First-principles data

## CrNiAuPd (Pmmm)
DFT (LDA) results
net spin moment: 0.8 μ_B/atom

## beta-erbium dihydride, biaxially strained by +1% in the (110) plane
PBEsol+SOC results
net spin moment: 0.8 μ_B/atom

## Gd2Ir3Ga (R-3m)
DFT-r2SCAN results
net spin moment: 2.4 μ_B/atom

## gadolinium oxyfluoride (GdOF) (R-3m)
r²SCAN0 results
net spin moment: 2.3 μ_B/atom